Calculated properties

HSE06 run on zinc-blende silicon carbide, substitutional B impurity at the Si site paired with a substitutional B impurity at the Si site, 3C polytype, charge -1, spin 1/2, about Cs symmetry, nucleus: B with 4 C at 1.67 to 1.79 Å, part of the defect, 1.67 Å from the atom with the most spin (remark: in a test radical the isotropic part was over 25% off the all-electron value) finished: isotropic hyperfine parameter a for ¹¹B = -19.7 MHz, A_dip(¹¹B) (A∥ = A_iso + 2A_dip) = 1.49 MHz
LAK with a full core hole on r²SCAN geometries run on amorphous In-Ga-Zn oxide (In:Ga:Zn = 3:1:2), O atom (of a hydroxyl; neighbours Zn at 1.88 Å (which has 4 O), Zn at 1.97 Å (5 O); H at 0.972 Å; 0.97 Å from the defect) at interstitial H (charge +1; as a hydroxyl; nearest metals Zn at 2.3 Å, Zn at 2.5 Å, Zn at 2.8 Å, Ga at 3.1 Å and Zn at 3.1 Å), 1 eV broadening, energy scale calibrated to ZnO's measured peak (remark: such values missed their lab check; a learned potential made the glass) finished: oxygen K-edge XAS onset (0.25 Mb cross-section threshold) = 533.58 eV, O K-edge XAS centroid (528–548 eV) = 539.31 eV, oxygen K-shell absorption peak energy Ep (only peak) = 536.8 eV
rev-vdW-DF2 with HSE06 band edges run on ordered Ga₀.₅Al₀.₅Sb (P4̄m2), substitutional Ta impurity at the Ga site, atomically ordered alloy, each species in equilibrium with its pure elemental phase (remark: not checked against measurements) finished: defect formation energy at mid-gap = 3.12 eV, lowest-formation-energy charge state at midgap = 0.00 e
harmonic transition-state theory on r²SCAN+rVV10//rev-vdW-DF2 run on reaction Ti(C6H6)2* → Ti(cyclo[CCHCHCHCHCH])(C6H6)* + H* on N/Ti-terminated TiN(100) (remark: the same calculation in rev-vdW-DF2 missed its lab check on barriers; the barrier may be too low, as DFT didn't follow the whole path) finished: lg(k_fwd/s⁻¹) at 200 °C = 3.7, lg(k_fwd/s⁻¹) at 300 °C = 5.3, lg(k_fwd/s⁻¹) at 400 °C = 6.4, log10 of the site-normalized backward rate constant in s⁻¹ at unit coverages, 300 °C = 3.3, log10 of the fraction of gas-phase collisions with the surface that lead to reaction at 300 °C = -1.9
ωB97X-D3(BJ) run on the reactant complex of the gas-phase abstraction Rh(EtCp)(cod) + H → Rh(cyclo[C(CHCH3)CHCHCHCH])(cod) + H2, doublet; cod: 1,5-cyclooctadiene finished: C–H distance (bond broken in the reaction) = 1.10 Å, Mayer bond order (MBO) of the C–H bond cleaved during the reaction = 0.94, interatomic distance for the H-H bond made in the reaction = 3.02 Å, Mayer bond index for the H-H bond formed by the reaction = 0.00
RPBE ΔSCF on r²SCAN+rVV10 geometries run on bare (110)-oriented tantalum surface, N atom (bonded to H and 2 Si, and to Ta of the surface) of intact adsorbed SiMe3(NHSiMe3), adsorbed at a surface density of 0.81 × 10¹⁴ per cm² (remark: its lab check passed, but had no case like this) finished: N 1s binding energy (referenced to the Fermi level, calibrated to one measured line) = 398.86 eV
RPBE ΔSCF on r²SCAN+rVV10 geometries run on bare (111)-oriented platinum surface, N atom (in C6H18N3Si; bonded to 2 C and Si, and to Pt of the surface; one of 2 alike) of reacted SiH(NMe2)3 (split into C6H18N3Si (on Pt) and H (on Pt)), adsorbed at a surface density of 0.94 × 10¹⁴ per cm² (remark: not checked against measurements; other products may be lower) finished: ΔBE(N 1s) vs. N bonded to 2 C and Si in SiH(NMe2)3(g) (adsorbate-free surface work function added) = 0.83 eV
r2SCAN run on amorphous In-Ga oxide (In:Ga = 1:2), O atom (bonded to 1 In and 2 Ga; 3.72 Å from the defect) at interstitial H (charge +1; as a hydroxyl; nearest metals Ga at 2.3 Å, Ga at 2.4 Å, In at 2.8 Å, Ga at 3.0 Å and Ga at 3.0 Å) (remark: such values missed their lab check; a learned potential made the glass) finished: NQCC C_Q for ¹⁷O = 4.76 MHz, electric field gradient asymmetry parameter = 0.71
ωB97M-V//ωB97X-D3(BJ) run on gas-phase dissociation MoCl4(NCMe)⁻ → MoCl3(NCMe)⁻ (rearranged) + Cl, NCMe: acetonitrile (remark: not checked against measurements; the ion may have a lower form) finished: E_diss at 0 K = 3.43 eV
r²SCAN+rVV10 run on (100) facet of HfF₄, ligand transfer F* + BCl3 → Cl* + BFCl2, which hands Cl to a top Hf atom (originally bonded to 6 F), cell area 1.52 nm² (remark: this method missed its lab check on barriers; a more strongly bound state lies off this path) finished: effective barrier including desorption, defined as the largest rise from any state to a later state = 0.29 eV
LAK on r²SCAN geometries run on amorphous Ga-Zn mixed oxide with a molar Ga-to-Zn ratio of 1:2, Ga atom (bonded to 4 O; 3.47 Å from the defect) at interstitial H (charge -1; as a hydroxyl; nearest metals Ga at 2.3 Å, Zn at 2.4 Å, Zn at 2.6 Å, Zn at 2.7 Å and Zn at 3.0 Å) (remark: such values missed their lab check; a learned potential made the glass; metals trap two of the electrons, and in HSE06 such forms are almost never as stable as charge +1; includes a lasting rearrangement of the glass) finished: gallium-71 quadrupolar coupling C_Q = 14.7 MHz
r2SCAN run on a-In–Ga–Zn–O with cation ratio In:Ga:Zn = 3:1:1, Zn atom (bonded to 4 O; to 5 O without the defect; 2.43 Å from the defect) at an O vacancy with one H 3.9 Å away (charge +1; as H on metal; the missing O was bonded to 1 In and 3 Zn; the metals nearest to the vacant site are Zn at 2.0 Å, Zn at 2.1 Å, Zn at 2.4 Å, In at 2.5 Å and In at 3.0 Å) (remark: not checked against measurements; a learned potential made the glass; without the cell's charged background, about 0.2 eV higher per unit of positive charge; with the core hole its sign may differ) finished: initial-state ΔBE(Zn 1s) vs. the Zn mean in the defect-free film = 0.11 eV, defect-induced initial-state shift in the Zn 1s binding energy of the same atom = 0.31 eV
HSE06 ΔSCF on r²SCAN geometries run on BN (F-43m), C on N's site next to Si on B's site, charge 0, atom: C with 3 B at 1.55 Å and 1 Si at 1.69 Å, part of the defect (remark: such values missed their lab check) finished: C 1s core-level binding energy shift relative to substitutional C on the N site in charge state -1 = 1.14 eV
HSE06 run on an O vacancy near the interface of Al2O3 on In-terminated InP(001), 3.5 Å into the amorphous Al2O3 from interface 1, the upper cation-terminated (001) face of InP against Al2O3, at a site bonded to 3 Al, Fermi level at the VBM of InP, against O2 molecules (remark: one site in one model; not checked against measurements) finished: defect formation energy in charge state +1 = 5.88 eV, defect formation energy in charge state 0 = 6.66 eV
PBEsol on r²SCAN geometries run on additional nickel atom in the amorphous Si₄O₅N₂ matrix, q = +1 e, averaged over the simulation cells (remark: not checked against measurements; a learned potential made the glass) finished: activation barrier for moving 10 Å from the ground-state site = 2.06 eV
r2SCAN run on near-interface O interstitial in HfO₂/Si(001), 0.7 Å into the Si from interface 1, the upper (001) face of Si against HfO2, bonded to 2 Hf + 1 Si at charge 0, bonded to 3 Hf at charge -2 (remark: one site in one model; a metastable level in HSE06; includes a wider rearrangement of the stack; its rebonding leaves an atom further out short of a bond; not converged with the cell's size; its depth differs with its charge; the same calculation in HSE06 missed its lab check) finished: thermodynamic charge-state transition energy (-1/-2) from the top of the silicon valence band = 0.22 eV
harmonic transition-state theory on rev-vdW-DF2 run on the reaction SiH2I2* → SiHI2* + H* on Si-terminated NbSi2(10-12) precovered with 3.9 N(CH3)2 per nm², 1.53 nm² cell (remark: this method missed its lab check on clean surfaces' barriers; an adsorbed state may be short-lived; it may split as it lands; the surface itself rearranges; the layer rearranges into a higher form than its reference, and a lower one may exist; only an estimate, as no saddle converged) finished: lg(k_fwd/s⁻¹) at 200 °C = 7.1, lg(k_fwd/s⁻¹) at 300 °C = 8.0, lg(k_fwd/s⁻¹) at 400 °C = 8.6
BEEF-vdW on rescaled rev-vdW-DF2 geometries run on H substituting for one Al atom at a depth of 1.1 Å in Al-terminated Al₃Ti(110), H at the vacancy edge, cost of creating the vacancy included (remark: the same calculation in rev-vdW-DF2 missed its lab check on pure metals) finished: E_sub(H_Al), references ½ H₂ gas and solid Al = 1.88 eV, impurity segregation energy, E(this site) − E(same site type 4.0 Å deep) = -0.31 eV
r2SCAN run on ferroelectric orthorhombic hafnium oxide, substitutional N impurity at the O site paired with a substitutional C impurity at the O site, C1-symmetric defect at the 4-fold O site, q = 0 finished: d(C–N) at the defect = 1.456 Å, net spin magnetic moment = 1 μ_B
r²SCAN+rVV10 run on wurtzite GaN with Cr on 8.33% of the cation sites, stress-free, one quasi-random Ga44Cr4N48 cell, uniform polarization reversal through the layered hexagonal structure (remark: not checked against measurements) finished: ferroelectric switching energy barrier = 404.6 meV per formula unit, ΔE between final and initial polarization states, E_final − E_initial, with dopants kept on their original sites = 0.0 meV per formula unit
PW6B95-D3(BJ)//ωB97X-D3(BJ) run on the gas-phase protolysis Rh(NH2)2Cl + NH3 → Rh(NH2)3 + HCl (remark: the same calculation in ωB97M-V missed its lab check on transition metals' reaction enthalpies) finished: H(products) − H(reactants) at 298 K = 57.3 kJ mol⁻¹
PBE0-D3(BJ) on r²SCAN+rVV10 geometries run on amorphous GeS₂ network, reaction Ge-S + HBr → Ge-Br + H-S of one molecule with one Ge-S bond, a single typical 2.27 Å bond between the attacked Ge (bound to 4 S) and the leaving S (bound to 2 Ge, bond angle 82°) (remark: the same calculation in r2SCAN+rVV10 missed its lab check on reaction energies; a learned potential made the glass) finished: energy of the product minus that of the free molecule plus the empty glass = -0.22 eV
r²SCAN+rVV10 run on a-InGaZnO₄ surface at a coverage of 6.9 OH/nm², band of the C-C stretch of CH3 bonded to C (mixed with the O-C stretch of CH2 bonded to C and O; the higher in wavenumber of 2 such; one mode per cell) at the reacting site after the step O-H* + Si(OEt)4 → O-Si(OEt)3* + EtOH, simulation cell of 1.2 nm² (remark: such values missed their lab check in r2SCAN+rVV10; one small patch, and a learned potential made the glass; the product may have lower forms) finished: harmonic frequency = 1083 cm-1
r²SCAN+rVV10 run on Ni at the coincidence interface of Mo(110) with two sheets of graphene, most stable site, one solute atom per 1.12 nm², matched at 16:22 surface cells, rotated by 6.2°, graphene strained by -0.1% and -2.6% (remark: an idealized interface, with no sites tried inside the graphene) finished: nearest C neighbour distance from the Ni solute = 2.11 Å, nearest Mo neighbour distance from the Ni solute = 2.59 Å, Q_Bader(Ni solute) = -0.26 e, atomic volume of the Ni solute (Voronoi) = 13.4 Å3